Simulation summary

Q: What does HSE06 give for a defect pair of carbon-site boron and carbon-site sulfur in 4H-carborundum (4H polytype, charge 0, spin 1/2, on the hexagonal site of C and the quasi-cubic site of C, about C1 symmetry, nucleus: S with 4 Si at 2.16 to 2.28 Å, part of the defect, 2.28 Å from the atom with the most spin) (remark: probably depends on the cell's size; the isotropic part lacks core polarization)?
A: The principal ³³S hyperfine value (smallest in size) is 49.5 MHz, the principal ³³S hyperfine value (middle in size) is 50.6 MHz and the principal ³³S hyperfine value (largest in size) is 55.0 MHz.

Q: What does HSE06 give for a defect pair of hafnium-site barium and oxygen-site sulfur in monoclinic hafnium(IV) oxide [P21/c, monoclinic] (charge +1, spin 1/2, on the O site with 3 Hf at a mean 2.08 Å, about C1 symmetry, nucleus: S with 2 O at 1.66 to 2.02 Å, 3 Hf at 2.48 to 3.21 Å and 1 Ba at 2.84 Å, part of the defect and with the most spin) (remark: this charge is never the stable one; the isotropic part lacks core polarization)?
A: The principal ³³S hyperfine value (smallest in size) is 149 MHz, the principal ³³S hyperfine value (middle in size) is 156 MHz and the principal ³³S hyperfine value (largest in size) is 313 MHz.

Q: What does HSE06 give for a defect pair of silicon-site gallium and oxygen-site sulfur in quartz (silicon(IV) oxide) [P3221, trigonal] (charge 0, spin 1/2, about C1 symmetry, nucleus: S with 1 Si at 2.12 Å and 1 Ga at 2.34 Å, part of the defect and with the most spin) (remark: the isotropic part lacks core polarization)?
A: The principal ³³S hyperfine value (smallest in size) is -62.1 MHz, the principal ³³S hyperfine value (middle in size) is -63.6 MHz and the principal ³³S hyperfine value (largest in size) is 186 MHz.

Task: estimate the HSE06 result for a defect pair of gallium-site calcium and nitrogen-site sulfur in GaN (gallium mononitride) (charge +1, spin 1/2, about Cs symmetry, nucleus: S with 3 Ga at 2.23 to 2.24 Å and 1 Ca at 2.53 Å, part of the defect, 3.55 Å from the atom with the most spin) (remark: the isotropic part lacks core polarization).
Answer: principal ³³S hyperfine value (smallest in size) -0.78 MHz, principal ³³S hyperfine value (middle in size) -0.78 MHz and principal ³³S hyperfine value (largest in size) 1.05 MHz

Task: estimate the HSE06 result for a defect pair of substitutional sulfur and nitrogen at an interstitial site in Si (elemental silicon) (charge 0, spin 1/2, about Cs symmetry, nucleus: S with 3 Si at 2.30 to 2.34 Å, part of the defect, 2.34 Å from the atom with the most spin) (remark: the cell is far too small for this state; the isotropic part lacks core polarization).
Answer: principal ³³S hyperfine value (smallest in size) 148 MHz, principal ³³S hyperfine value (middle in size) 149 MHz and principal ³³S hyperfine value (largest in size) 157 MHz